{"compound": "monoclinic Ba4Mg4Si3Ge", "space_group": "Pm", "method": "r2SCAN meta-GGA", "average nearest-neighbor distance around Si (CN = 4) [angstrom]": 2.898, "average nearest-neighbor distance around Ge (CN = 4) [angstrom]": 2.921}
{"compound": "monoclinic Si2GeO6", "space_group": "C2", "method": "r2SCAN meta-GGA", "average nearest-neighbor distance around Si (CN = 4) [angstrom]": 1.619}
{"compound": "monoclinic PdSiSe3", "space_group": "C2/m", "method": "r²SCAN+rVV10", "average nearest-neighbor distance around Si (CN = 4) [angstrom]": 2.295}
{"compound": "orthorhombic Al8SiCN4S2", "space_group": "Amm2", "method": "r2SCAN meta-GGA", "average nearest-neighbor distance around Si (CN = 4) [angstrom]": 2.279}
{"compound": "La2Ni3PtSi2Ge2", "space_group": "I212121", "method": "r2SCAN meta-GGA", "average nearest-neighbor distance around Si (CN = 4) [angstrom]": 2.403}
{"compound": "monoclinic Sn8Ge4PbSi3", "space_group": "Pm", "method": "DFT (PBEsol)", "average nearest-neighbor distance around Si (CN = 4) [angstrom]": 2.580, "average nearest-neighbor distance around Pb (CN = 4) [angstrom]": 2.766}
{"compound": "monoclinic Sn5SiN8", "space_group": "Pm", "method": "HSE06 hybrid DFT", "average nearest-neighbor distance around Si (CN = 4) [angstrom]": 1.811, "average nearest-neighbor distance around Sn (CN = 4) [angstrom]": 2.024}
{"compound": "triclinic AgSnSiAs3", "space_group": "P1", "method": "DFT (PBEsol)", "average nearest-neighbor distance around Si (CN = 4) [angstrom]": 2.388}
{"compound": "SnSi", "space_group": "P21", "method": "HSE06 hybrid DFT", "average nearest-neighbor distance around Si (CN = 4) [angstrom]": 2.553, "average nearest-neighbor distance around Sn (CN = 4) [angstrom]": 2.701}